Computed values

Within DFT-PBEsol, the (110) face of zirconium aluminum germanide (Zr₂Al₅Ge) (No. 65) is found to have a γ_surf of 1.56 J/m².
Within DFT (r2SCAN), the (201) face of Y-Au compound YAu₃ (No. 59) is found to have a γ_surf of 0.95 J/m².